Calculated properties

With r²SCAN+rVV10, we obtain for triclinic SnMo3SiN5 in P-1 a crystal density of 7.12 g/cm^3, an energy relative to the most stable decomposition products of 78 meV/atom, an E_coh of 5.72 eV/atom and a DOS at the Fermi level of 0.21 per eV per atom. With r²SCAN+U, we obtain for hexagonal Zn6FeRhO9 (zinc iron rhodium oxide) in P63/mmc a crystal density of 5.90 g/cm^3 and an energy relative to the most stable decomposition products of 24 meV/atom. With r²SCAN+rVV10, we obtain for rhombohedral Sn(OH)Br in R-3 a crystal density of 3.77 g/cm^3, an energy relative to the most stable decomposition products of 53 meV/atom and an E_coh of 3.57 eV/atom. Calculations on Rb3Sb2I6Br3 in P-3m1 with r²SCAN+rVV10 yield a crystal density of 4.30 g/cm^3, an energy relative to the most stable decomposition products of 23 meV/atom and an E_coh of 2.58 eV/atom.